First-principles data

r²SCAN run on As2 K4 O7 (No. 15) finished: E_form = -1.83 eV/atom
r²SCAN run on Ti2Fe2IrPtAl2 (P-4m2) finished: E_form = -0.77 eV/atom